| Formula | Symmetry | System | Functional | Remark | Result |
|---|---|---|---|---|---|
| Zr₂NbVN₄ | Pmm2, #25 | - | PET-OMat-S (machine-learned potential) | - | mean atomic volume 11.0 Å^3/atom |
| LuRuIn₅ | P4/mmm, #123 | - | PBEsol+DMFT | - | long-time d-shell moment in the paramagnet (maximum over sites) 0.097 μ_B; max. d-shell μ_inst 1.441 μ_B; mass enhancement factor 1.077 |
| Na₂HgS₂ | I4/mmm, #139 | in the Na₂HgSe₂ lattice | N12 | without LO-TO splitting | maximum zone-center phonon frequency (no LO-TO splitting) 352 1/cm |
| Ca₂WO₅ | C2/m, #12 | in the Sr₂WO₅ lattice | PBEsol | - | frequency of the highest optical mode at Γ in the computed cell 906.9 1/cm |